## ideal beta-cristobalite germanium dioxide
DFT (PBEsol) results
remark: doubtful
lowest ω_opt(Γ) (< 0 if imaginary): -151.5 cm⁻¹

## GeS, sheet, +1% biaxial strain in its plane
DFT (PBE) results
remark: doubtful: it relaxed to a cell whose proportions differ from the given one's by over 8%
lowest ω_opt(Γ) (< 0 if imaginary): 88.90 cm⁻¹

## ordered MnTe₀.₅Se₀.₅ (space group R-3m, no. 166)
PET-OMat-S (machine-learned potential) results
lowest ω_opt(Γ) (< 0 if imaginary): 77.78 cm⁻¹

## SnGe₂S₃ (space group I4/mmm, no. 139)
DFT (PBEsol) results
lowest ω_opt(Γ) (< 0 if imaginary): -96.32 cm⁻¹